We ran r2SCAN-D4//ωB97X-D3(BJ) on the gas-phase ion-pair formation e⁻ + Zr(OMe)4(OH2) → Zr(OMe)4⁻ + H2O⁺ + e⁻ (remark: not checked against measurements) and found that its 0 K thermochemical limit for the reaction is 13.13 eV. We ran r2SCAN with HSE06 band edges on Au on Al's site in wurtzite AlN (P63mc) (remark: spin-orbit coupling matters here, and is left out; less sure for a partly filled d or f shell; the host's gap may be too narrow) and found that its transition level ε(2+/+) measured from the VBM is 0.30 eV, its transition level ε(2+/+) measured down from the CBM is 5.30 eV, its transition level ε(+/0) measured from the VBM is 1.42 eV, its transition level ε(+/0) measured down from the CBM is 4.18 eV, its transition level ε(0/-) measured from the VBM is 2.20 eV and its transition level ε(0/-) measured down from the CBM is 3.40 eV. We ran LDA on polar orthorhombic (Pca21) HfO2 with Lu on 12.5% of the cation sites and Ta on 12.5% of the cation sites (stress-free, one quasi-random Hf24Lu4Ta4O64 cell, uniform polarization reversal through the tetragonal structure) (remark: the same calculation in r2SCAN+rVV10 missed its lab check; real films switch at far lower fields) and found that its intrinsic Ec from the steepest slope of the path (forward) is 16.1 MV/cm and its theoretical intrinsic coercivity from the steepest slope of the polarization-reversal path, backward is 17.1 MV/cm. We ran r2SCAN+rVV10 on a free-standing (001) film of 6 cation layers cut from monoclinic (P21/c) HfO2 (2×1 cell, bare, doped with 2 N for O and 1 O vacancy per 53 Å² cell, dopants in the second cation layer) (remark: not checked against measurements) and found that its mean number of cations bound to N is 4, its mean nitrogen bond length ⟨d⟩ is 2.145 Å, its average Bader charge of N is -1.69 e, its separation of the closest N–V_O pair is 2.25 Å, its N–N nearest-neighbour separation is 5.42 Å and its shortest distance from O vacancy to N is 4.04 Å.